First-principles data

monoclinic Hf4In2ScN7 in C2/m, Al_{In}, 1 in 4 by DFT-HSE06 → density of states within about 0.4 eV of the Fermi energy 0.126 states/eV per atom
InAlAsSb in P3m1, (11-20) surface, 10.8 Å film by DFT-PBEsol → surface formation energy 0.43 J/m^2